Simulation summary

crystal; space group; case; theory; volume [Å³ per atom]
triclinic BaCaHgP₂; P1, no. 1; P1 order with 57% unlike pairs; PBEsol; 26.1